First-principles data

HSE06+D3 gives H4Si (I-43m) (biaxial ε∥ = -2.4%, (111) plane) a calculated minimum direct energy gap of 8.253 eV.